With harmonic transition-state theory on RPBE//rev-vdW-DF2, we obtain for CH3CH(CH2)CH3 ligand dissociation on Al/Ir-terminated IrAl(110) (Al(CH3CH(CH2)CH3)Cl* → AlCl* + CH3CH(CH2)CH3*) a log10 of the forward rate coefficient in s⁻¹ at 200 °C of 3.7, a log10 of the forward rate coefficient in s⁻¹ at 300 °C of 5.1, a log10 of the forward rate coefficient in s⁻¹ at 400 °C of 6.2 and a log₁₀(k_−1/s⁻¹), reverse step, per site with θ = 1 for each reacting adsorbate, T = 300 °C of 3.9.
With ωB97M-V//PBE0-D3(BJ), we obtain for the gas-phase reaction NbF → Nb + F (remark: not checked against measurements; spin-orbit coupling is treated only roughly) a reaction enthalpy for bond cleavage at 298 K of 565.4 kJ/mol, a reaction Gibbs free energy at 298 K and 1 bar of 537 kJ/mol, a reaction Gibbs free energy at 500 K and 1 bar of 516 kJ/mol and a reaction Gibbs free energy at 700 K and 1 bar of 495 kJ/mol.